| formula | space group | case | lab value | method | remark | result |
|---|---|---|---|---|---|---|
| Sc8C5 | C2/m | neutral C vacancy (site 1 of 3), 26-atom cell | - | PBEsol | - | density of states within about 0.4 eV of the Fermi energy 0.766 states/eV per atom |
| LaLi4Sb3O8 | I4mm | - | - | PBEsol | doubtful: the gap is so narrow that the bands may be inverted | CBM effective mass 0.13 m_e |
| Cu2SrSe2 | P-3m1 | - | - | PET-OMat-S+D3(BJ) (machine-learned potential) | - | ΔEf -0.82 eV atom⁻¹ |
| HfWN2 | P-6 | - | - | PBEsol | - | average volume per atom 11.3 Å3/atom |
| ZrCu2S3 | - | Se_S center (next to 2 Cu and 2 Zr) in a sheet, substituted fraction x = 1/18 | - | GAM | - | IP 5.35 eV |
| MnLaSiN | P4/nmm | Fe_Mn center, substituted fraction x = 1/8 | - | HSEsol | - | total magnetic moment per cell 23.62 μ_B; maximum local spin moment 3.477 μ_B |
| CuLaO3 | R-3c | Bi_Cu center, substituted fraction x = 1/8 | - | OFR2 | - | density of states within about 0.4 eV of the Fermi energy 0.263 states/eV per atom |
| Hg15MnS16 | I-43m | - | - | PBEsol | - | maximum local spin moment 4.027 μ_B |
| In3Cu | P21/m | - | - | PBEsol | - | calculated band-gap energy 0.00 eV |
| cubic La2O3 | Ia-3 | Nb substituting for La (site 1 of 2), 1 in 16 | La2O3 (C-form, Ia-3): optical gap = 5.6 eV (film, onset of strong absorption, UV absorption edge) | HSE06 | doubtful: the moment doesn't fit the electron count, so bands are partly filled on this k-mesh | calculated largest gap near EF 3.200 eV; calculated energy separation between the highest filled and lowest empty states 0.000 eV; total magnetic moment per cell 1.75 μ_B; maximum local spin moment 0.726 μ_B |
| Al3PtRu2(101) slab | P4/mmm | 8.6 Å thick layer | - | r2SCAN+SOC | - | density of states within about 0.2 eV of the Fermi energy 0.513 states/eV per atom |
| SnNiF6 | R-3 | Pt_Sn center, substituted fraction x = 1/4 | - | r2SCAN+rVV10 | - | total magnetic moment per cell 8 μ_B; maximum local spin moment 1.768 μ_B |
| LaCoC2 | Amm2 | Ni substituting for Co, 1 in 8 | - | HISS | - | density of states within about 0.4 eV of the Fermi energy 0.124 states/eV per atom |
| Ce4B3C5 | Pmm2 | - | - | r²SCAN | - | ΔEf -0.45 eV atom⁻¹ |
| CoAl5 | P-3m1 | (10-10) surface, 9.7 Å film | - | PBEsol | - | surface energy 1.23 J/m^2 |
| GaInCu2S4 | I-42m | Hg_Cu center, substituted fraction x = 1/8 | - | PET-MAD-S 1.6 (machine-learned potential) | - | ΔE_sub 1.39 eV |
| RhIr2Fe(100) slab | I-4m2 | 3.8 Å thick layer | - | BEEF-vdW | - | work function φ 4.89 eV |
| NiCO5 | P1 | free-standing 2D crystal, 1 ML | - | r2SCAN+rVV10 | doubtful: the run may have ended in a false, metastable or unconverged electronic or spin state | CBM effective mass 2.44 m_e |
| BiGa4Sb3S8 | R-3m | - | - | r²SCAN | - | average volume per atom 22.6 Å3/atom |
| ThSi2-type YSi2 | I41/amd | - | - | HSE06 | doubtful: it includes the strain energy of another functional's geometry | ΔEf -0.57 eV atom⁻¹ |
| Zn3Hg2Te5(11-20) slab | R3m | 8.8 Å thick layer | - | HSE06 | - | calculated band-gap energy 1.92 eV |
| TaSe2 | Cmce | free-standing 2D crystal, 2L | - | HSEsol+SOC | - | density of states within about 0.2 eV of the Fermi energy 0.503 states/eV per atom |
| delafossite CoPdO2 | R-3m | - | - | PBEsol+DMFT | - | maximum PM-phase persistent d-shell moment 0.088 μ_B; max. d-shell μ_inst 1.029 μ_B; mass enhancement factor 1.235 |
| Si5CGe4 | Cm | - | - | PBEsol | - | shortest interatomic distance d_min 2.017 Å |
| Ti2TaIr | P4/mmm | - | - | PBEsol | - | density of states within about 0.2 eV of the Fermi energy 0.899 states/eV per atom; average band velocity magnitude at EF 3.665 10⁵ m/s; G_Hill 59.09 GPa; VRH Young's modulus 161.0 GPa; elastic stiffness constant C11 243.8 GPa; elastic stiffness constant C12 219.1 GPa |
| PdTa2S6 | C2/m | Br_S center (site 2 of 3), substituted fraction x = 1/18 | - | optB88-vdW | doubtful: it includes the strain energy of another functional's geometry | ΔE_sub 0.43 eV |
| Sc2AgGa2 | C2/m | (010) surface, 4.2 Å film | - | r²SCAN | - | surface energy 1.45 J/m^2 |
| SnHgAg2S4 | Pmn21 | Se_S center (site 2 of 3), substituted fraction x = 1/16 | undoped SnHgAg2S4 (wurtzite-stannite, Pmn21): band gap = 1.32 eV | r²SCAN | - | calculated largest gap near EF 0.338 eV; calculated energy separation between the highest filled and lowest empty states 0.338 eV |
| NiMnF6(11-20) slab | R-3 | 7.4 Å thick layer | - | PBEsol | - | magnetic moment per atom 0.65 Bohr magnetons per atom |
| Sr2Te3Se3 | Cm | - | - | PBEsol | - | average volume per atom 27.5 Å3/atom |
| MoNbN2 | P63/mmc | F_N center, with 25% fluorine | - | HSE06 | - | density of states within about 0.4 eV of the Fermi energy 0.261 states/eV per atom |
| AgCuV3 | Fmm2 | - | - | PBEsol | doubtful: it relaxed to a cell whose proportions differ from the given one's by over 8% | average volume per atom 13.4 Å3/atom |